1. Se vacancy with added F near the interface of amorphous Al2O3 on monolayer WSe2, 1.6 Å into the monolayer WSe2 from interface 1: HISS (remark: one site in one model; shallow levels aren't counted; includes a wider rearrangement of the stack) stable charge with the Fermi level at the VBM of monolayer WSe2 1 e, stable charge with the Fermi level at the CBM of monolayer WSe2 -2 e
2. an O vacancy with 2 N in place of 2 O beside it near the interface of amorphous HfO2 on monolayer WSe2, 2.0 Å into the amorphous HfO2 from interface 1: HISS (remark: one site in one model; shallow levels aren't counted; the defect moves or rebonds away from this site; a nearby site is lower; a lower state of another sort isn't counted; includes a wider rearrangement of the stack) stable charge with the Fermi level at the VBM of monolayer WSe2 1 e, stable charge with the Fermi level at the CBM of monolayer WSe2 0.00 e